Simulation summary

orthorhombic PbSnLa6O4 (No. 65) was studied in MS-B86bl (remark: doubtful: it includes the strain energy of another functional's geometry), where its mixing enthalpy with respect to I4/mmm La3SnO2 and I4/mmm La3PbO2 equals 0.254 meV per atom.